Q: What does HSE give for Zn3WN4 in I-42m?
A: The mean atomic volume is 12.2 Å3/atom.

Task: estimate the r2SCAN+rVV10 result for NaLiCdTe2 in #36.
Answer: mean atomic volume 27.5 Å3/atom